{"formula": "ZnMgSc", "sg": "P-62m, #189", "xc": "DFT (r2SCAN)", "volume per atom [A^3/atom]": 19.7}
{"formula": "CrSmO4", "sg": "I4122, #98", "xc": "r²SCAN+U", "in-plane (ab) hole effective mass [m_e]": 16, "c-axis hole effective mass [m_e]": 3.5}
{"formula": "In2Mg3Ca3", "sg": "P-62m, #189", "xc": "DFT (r2SCAN)", "CIE L*": 85, "redness (a*)": 3, "CIE 1976 b* coordinate": 4, "CIELAB chroma": 5}
{"formula": "CsYC2O6", "sg": "C2/c, #15", "xc": "DFT (r2SCAN)", "effective mass m_n* for electrons 10° away from the a axis [m_e]": 0.92, "electron effective mass along the b axis [m_e]": 1.2, "electron effective mass at 10° from the normal to the ab plane [m_e]": 1.9}
{"formula": "Zr2Au6In", "sg": "C2/m", "xc": "DFT (r2SCAN)", "bulk modulus B_0 [GPa]": 144}
{"formula": "Au2AgPtBa8", "sg": "P2/m, #10", "xc": "DFT (r2SCAN)", "resistivity × MFP, worst axis [×10⁻¹⁶ Ω m²]": 55.4}
{"formula": "CaAg4Zn", "sg": "Pmma", "xc": "DFT (r2SCAN)", "size of the Zn NMR quadrupolar coupling C_Q [MHz]": 9.35, "highest Zn NQR frequency [MHz]": 2.58}
{"formula": "CuYbGe", "sg": "P63/mmc, #194", "xc": "DFT (r2SCAN)", "Yb 5d partial density of states at the Fermi level per eV per Yb atom": 0.48, "Yb 4f partial density of states at the Fermi level per eV per Yb atom": 3.25, "Cu 3d partial density of states at the Fermi level per eV per Cu atom": 0.21, "Ge 4s partial density of states at the Fermi level per eV per Ge atom": 0.013, "Ge 4p partial density of states at the Fermi level per eV per Ge atom": 0.71}